First-principles data

Q: What does rev-vdW-DF2 give for atomic Ir adsorbed on Al/Ir-terminated IrAl(110) precovered with 15.6 Al per nm² (1.02 nm² cell)?
A: The shortest Ir-Al distance (adsorbate Ir, surface Al) is 2.34 angstrom.